DFT results

r2SCANh run on BrHMnO (space group No. 186) finished: r²SCANh bandgap E_g = 3.81 eV, difference between the direct and fundamental band gaps (r2SCANh) = 0.00 eV